crystal	space group	system	theory	remark	result
Zn2Rh4HfSi	P4/mmm, #123	-	WC	-	electronic density of states near the Fermi level (within about 0.2 eV) 0.220 states/eV per atom
In2B3Sb5	R3m, #160	-	LDA	doubtful	electronic density of states near the Fermi level (within about 0.2 eV) 0.416 states/eV per atom
GaZnAu2Mg	P3m1, #156	-	PBEsol+D3(BJ)	-	electronic density of states near the Fermi level (within about 0.2 eV) 0.245 states/eV per atom
RhMo3	P63/mmc, #194	-	OFR2	-	electronic density of states near the Fermi level (within about 0.2 eV) 1.180 states/eV per atom
Bi2HfBa	R-3m, #166	-2% biaxial strain parallel to (0001)	r²SCAN	-	electronic density of states near the Fermi level (within about 0.2 eV) 0.198 states/eV per atom; mean magnitude of the group velocity on the Fermi surface 5.926 10⁵ m/s; energy relative to the unstrained structure 6.263 meV per atom; mean in-plane stress σ∥ (positive = tensile) -1.506 GPa
Ga2AuZr	P4/mmm, #123	at 1.5 GPa	SG4	-	electronic density of states near the Fermi level (within about 0.2 eV) 0.359 states/eV per atom; mean magnitude of the group velocity on the Fermi surface 6.507 10⁵ m/s
Ru2SrAs2	I4/mmm, #139	-	GGA-PBEsol	-	electronic density of states near the Fermi level (within about 0.2 eV) 0.337 states/eV per atom; Hill shear modulus 47.85 GPa; isotropic Young's modulus in the Voigt–Reuss–Hill (VRH) scheme 119.9 GPa; elastic tensor component C11 211.5 GPa; elastic tensor component C12 84.04 GPa; elastic tensor component C13 58.77 GPa
IrZr2	I4/mcm, #140	[100], [001] shear strain component = +4.5%	r²SCAN	-	electronic density of states near the Fermi level (within about 0.2 eV) 0.999 states/eV per atom; energy relative to the unstrained structure 5.431 meV per atom; σ_shear 1.840 GPa
HfZrRu2Sb2	P-4m2	+2.4% uniaxial strain along [110]	HSEsol	-	electronic density of states near the Fermi level (within about 0.2 eV) 1.005 states/eV per atom; energy relative to the unstrained structure 5.567 meV per atom; σ_uniaxial (tensile > 0) 3.744 GPa
Al3Ag	P21/m, #11	-	LDA	-	electronic density of states near the Fermi level (within about 0.2 eV) 0.345 states/eV per atom
NiNbTa2	P4/mmm, #123	-	HSE	-	electronic density of states near the Fermi level (within about 0.2 eV) 0.679 states/eV per atom; mean magnitude of the group velocity on the Fermi surface 4.806 10⁵ m/s
PdWNbZr	Immm, #71	+2% [010] uniaxial strain, lateral dimensions fixed	HSEsol	-	electronic density of states near the Fermi level (within about 0.2 eV) 0.625 states/eV per atom; energy relative to the unstrained structure 5.627 meV per atom; σ_uniaxial (tensile > 0) 4.932 GPa
CuHf	P4/nmm, #129	lattice parameters set to HfPd values	r²SCAN	-	electronic density of states near the Fermi level (within about 0.2 eV) 0.539 states/eV per atom; mean magnitude of the group velocity on the Fermi surface 4.408 10⁵ m/s
Pd3In	Pm-3m	+1.5% biaxial strain in the (111) plane, other dimensions held	HSE	doubtful: the k-mesh, or the interpolation on it, may be too coarse	electronic density of states near the Fermi level (within about 0.2 eV) 0.480 states/eV per atom
La2SnN	R-3m	-	r²SCAN+D3(BJ)	-	electronic density of states near the Fermi level (within about 0.2 eV) 0.367 states/eV per atom; mean magnitude of the group velocity on the Fermi surface 5.020 10⁵ m/s
MoTiN2	Pnnm, #58	-	HSE	-	electronic density of states near the Fermi level (within about 0.2 eV) 0.286 states/eV per atom
Pt2VS6	C2/m, #12	-	r²SCAN	doubtful: the run may have ended in a false, metastable or unconverged electronic or spin state	electronic density of states near the Fermi level (within about 0.2 eV) 0.312 states/eV per atom; spin polarization near the Fermi level 67.51 %; maximum atom-resolved spin moment 1.149 μB
MoMnTi	Imma, #74	-	r²SCAN	doubtful	electronic density of states near the Fermi level (within about 0.2 eV) 0.580 states/eV per atom; spin polarization near the Fermi level 28.87 %; maximum atom-resolved spin moment 2.429 μB
L12 Ni3V	-	-	HSE	-	electronic density of states near the Fermi level (within about 0.2 eV) 0.590 states/eV per atom; spin polarization near the Fermi level 89.88 %; maximum atom-resolved spin moment 1.494 μB
A15 AuV3	-	-2.4% biaxial strain parallel to (001)	r²SCAN	doubtful: the average over energy may be far from the value at the Fermi level itself, and can even change the other way	electronic density of states near the Fermi level (within about 0.2 eV) 1.593 states/eV per atom
InAg2	C2/c, #15	-	HSE	-	electronic density of states near the Fermi level (within about 0.2 eV) 0.261 states/eV per atom
Cd4Ba2P2SbAs	I4mm, #107	lattice parameters set to Ba2Ca4P2SbAs values	LAK	-	electronic density of states near the Fermi level (within about 0.2 eV) 0.330 states/eV per atom
W3Ta2Hf	Cmm2, #35	lattice parameters set to TiTa2W3 values	LDA	-	electronic density of states near the Fermi level (within about 0.2 eV) 0.825 states/eV per atom
Cu5Ga	Cmmm	-1% biaxial strain in the (001) plane	r²SCAN	-	electronic density of states near the Fermi level (within about 0.2 eV) 0.298 states/eV per atom; energy relative to the unstrained structure 1.372 meV per atom; mean in-plane stress σ∥ (positive = tensile) -1.434 GPa
Sn2Rh	I4/mcm, #140	+3% biaxial strain parallel to (110)	HSE	-	electronic density of states near the Fermi level (within about 0.2 eV) 0.317 states/eV per atom; energy relative to the unstrained structure 23.45 meV per atom; mean in-plane stress σ∥ (positive = tensile) 5.973 GPa
CrB-type ScSi	Cmcm	-	LDA	-	electronic density of states near the Fermi level (within about 0.2 eV) 0.521 states/eV per atom; mean magnitude of the group velocity on the Fermi surface 4.179 10⁵ m/s
Cu2BaSi	R-3m, #166	-	LDA	-	electronic density of states near the Fermi level (within about 0.2 eV) 0.471 states/eV per atom; mean magnitude of the group velocity on the Fermi surface 5.351 10⁵ m/s
Cu4HfSc	P4/mmm, #123	lattice parameters set to ScHfAu4 values	GGA-PBEsol	-	electronic density of states near the Fermi level (within about 0.2 eV) 0.446 states/eV per atom; free-carrier plasma energy averaged over all directions 3.291 eV; free-carrier plasma energy in the ab plane 3.718 eV; direction-averaged resistivity scaling figure of merit (ρ0λ) 21.10 10⁻¹⁶ Ω m²; basal-plane ρλ 16.06 10⁻¹⁶ Ω m²
Fe2P-type Pd2Ge	-	-2% biaxial strain parallel to (0001)	rev-vdW-DF2	-	electronic density of states near the Fermi level (within about 0.2 eV) 0.224 states/eV per atom; energy relative to the unstrained structure 4.246 meV per atom; mean in-plane stress σ∥ (positive = tensile) -2.277 GPa
anti-CdI2-type dititanium oxide	P-3m1, #164	-2% uniaxial strain parallel to [1-100]	HISS	-	electronic density of states near the Fermi level (within about 0.2 eV) 0.230 states/eV per atom; mean magnitude of the group velocity on the Fermi surface 5.478 10⁵ m/s; energy relative to the unstrained structure 4.822 meV per atom; σ_uniaxial (tensile > 0) -6.795 GPa
Sn2Mo	I4/mcm, #140	-	HSEsol+SOC	-	electronic density of states near the Fermi level (within about 0.2 eV) 0.266 states/eV per atom
Pd3Au	I4/mmm, #139	lattice parameters set to AuCu3 values	GGA-PBEsol	-	electronic density of states near the Fermi level (within about 0.2 eV) 1.278 states/eV per atom; mean magnitude of the group velocity on the Fermi surface 3.162 10⁵ m/s; free-carrier plasma energy averaged over all directions 6.372 eV; free-carrier plasma energy in the ab plane 6.596 eV; Drude plasma energy ħω_p along the c axis 5.896 eV; direction-averaged resistivity scaling figure of merit (ρ0λ) 6.344 10⁻¹⁶ Ω m²